First-principles data

Task: estimate the DFT (PBEsol) result for monoclinic Cs2SiS3 in C2/m (-2.25% strain applied along the [010] axis).
Answer: atomic volume 31.9 Å³/atom

Q: What does hybrid DFT (HSE06) give for tetragonal Cu2AuBiSe4 in I-42m?
A: The atomic volume is 24.9 Å³/atom.

Task: estimate the DFT (r2SCAN) result for cubic Sc7In in Fm-3m.
Answer: E_f -0.12 eV/atom

Task: estimate the DFT (PBEsol) result for orthorhombic Nb2NiSi2 in Immm.
Answer: intrinsic resistivity at 300 K 26.3 μΩ·cm

Task: estimate the SevenNet-l3i5 (machine-learned potential) result for tetragonal Ni8Sn in I4/mmm ((001) biaxial strain, ε = +3%).
Answer: atomic volume 12.0 Å³/atom

Q: What does rigid-ion Morse (force field) give for trigonal Ca2ZnO3 in P-3m1?
A: The K_0 is 131 GPa.

Task: estimate the MS2 result for tetragonal SnGeSi4 in I-4m2 ((001) biaxial strain, ε = -1.5%).
Answer: calculated minimum direct band gap 0.731 eV

Task: estimate the DFT (r2SCAN) result for Fe2Pd3Au in P4/mmm.
Answer: total magnetic moment per atom 1.22 μ_B/atom

Task: estimate the DFT (PBEsol) result for Al3PBi2 in P3m1 (remark: without LO-TO splitting).
Answer: highest phonon wavenumber at q = 0 (without LO–TO splitting) 403 cm⁻¹

Task: estimate the DFT (r2SCAN) result for rhombohedral CaIn2PbBr6 in R3.
Answer: minimum optical phonon frequency ω_min at the Γ point (imaginary modes negative) 31.62 cm⁻¹, one-third of the trace of the high-frequency dielectric tensor 3.989, long-wavelength refractive index n_∞ averaged over polarisation directions 1.997 and refractive index difference n_e − n_o -0.041

Task: estimate the evGW0@r2SCAN result for macedonite (lead titanium oxide) ((110) biaxial strain, ε = +2%).
Answer: calculated minimum direct band gap 4.400 eV

Q: What does hybrid DFT (HSE06) give for orthorhombic TaRh2 in Cmcm ((010) biaxial strain, ε = -3.6%)?
A: The calculated E_gap is 0.00 eV.

Task: estimate the SevenNet-0 (machine-learned potential) result for cubic TaNi5 in F-43m (remark: without LO-TO splitting).
Answer: highest phonon wavenumber at q = 0 (without LO–TO splitting) 433 cm⁻¹

Task: estimate the hybrid DFT (HSE06) result for Ba2LaRuO6 in P-1 (-0.5% biaxial strain in the (100) plane) (remark: not the ground state).
Answer: total magnetic moment per atom 0.30 μ_B/atom

Task: estimate the DFT (PBEsol) result for tetragonal Ag8In in I4/mmm.
Answer: minimum optical phonon frequency ω_min at the Γ point (imaginary modes negative) 88.23 cm⁻¹

Q: What does DFT (PBEsol) give for orthorhombic Pb4CGe3 in Amm2?
A: The E_f is 0.47 eV/atom.

Q: What does DFT (r2SCAN) give for monoclinic MgZn3Te4 in Pm (remark: without LO-TO splitting)?
A: The highest phonon wavenumber at q = 0 (without LO–TO splitting) is 270 cm⁻¹.

Q: What does hybrid DFT (HSE06) give for tetragonal CaNb2Ir2 in I4/mmm?
A: The K_0 is 163 GPa.

Task: estimate the DFT (r2SCAN) result for tetragonal Nb3Au2 in I4/mmm ((001) biaxial strain, ε = -2.4%).
Answer: D(E) averaged from about 0.2 eV below to about 0.2 eV above E_F 0.682 states/eV per atom, energy difference ΔE with respect to the unstrained lattice 18.31 meV atom⁻¹ and average in-plane normal stress (+ tensile, − compressive) -6.766 GPa

Q: What does MACE-MPA-0 (machine-learned potential) give for orthorhombic NiRhAl3 in Cmcm?
A: The ω_max(Γ) of the simulation cell is 376.4 cm⁻¹ and the energy of mixing ΔE_mix (reference states: Ni2Al3 and Rh2Al3, both in space group I4/mmm) is 17.07 meV atom⁻¹.

Task: estimate the DFT (PBEsol) result for ZrNbC in R3m (remark: without LO-TO splitting).
Answer: highest phonon wavenumber at q = 0 (without LO–TO splitting) 624 cm⁻¹

Q: What does DFT (r2SCAN) give for rhombohedral GaAl2BP4 in R3m?
A: The density ρ is 2.931 g/cm³, the average nearest-neighbor distance is 2.215 Å, the unit-cell parameter a is 3.716 Å, the c-axis lattice parameter is 36.72 Å and the first-shell ⟨d⟩ at the P site is 2.278 Å.

Q: What does DFT (PBEsol) give for tetragonal Nb6VZn in I4/mmm?
A: The atomic volume is 16.6 Å³/atom.

Q: What does AM05+SOC give for WPtAl2 in P4/mmm?
A: The E_f is -0.39 eV/atom.